DFT results

an extra Zn atom in amorphous Al2SiO5 (charge 0, mean over cells' lowest sites) was studied in r²SCAN (remark: this method missed its lab check; a learned potential made the glass), where its distance between Zn and the closest atom equals 2.06 Å.